{"compound": "4H-SiC", "system": "Al_Si–F_C pair, 4H polytype, charge +2, on the C site with 4 Si at 1.89 Å and the Si site with 4 C at 1.89 to 1.90 Å", "method": "DFT-r2SCAN", "remark": "such values missed their lab check", "initial-state C 1s BE shift vs. pristine bulk (one atom, 2.3 Å from defect center) [eV]": 0.13, "initial-state C 1s BE shift vs. pristine bulk (one atom, 2.4 Å from defect center) [eV]": 0.12, "initial-state C 1s BE shift vs. pristine bulk (one atom, 2.5 Å from defect center) [eV]": 0.22, "initial-state Si 2p BE shift vs. pristine bulk (one atom, 2.5 Å from defect center) [eV]": 1.83, "initial-state Si 2p BE shift vs. pristine bulk (one atom, 2.8 Å from defect center) [eV]": 1.76, "initial-state Si 2p BE shift vs. pristine bulk (one atom, 2.9 Å from defect center) [eV]": 0.77}
{"compound": "cubic diamond (C)", "system": "Fe_C, charge 0", "method": "DFT-r2SCAN", "remark": "such values missed their lab check; one k-point can split like atoms by about 0.3 eV", "ΔEB(C 1s) relative to the perfect crystal (initial state, mean of 4 atoms 1.7 Å from the defect centre) [eV]": -1.02, "ΔEB(C 1s) relative to the perfect crystal (initial state, mean of 11 atoms 2.6 Å from the defect centre) [eV]": -0.02, "ΔEB(C 1s) relative to the perfect crystal (initial state, mean of 4 atoms 3.0 Å from the defect centre) [eV]": 0.05}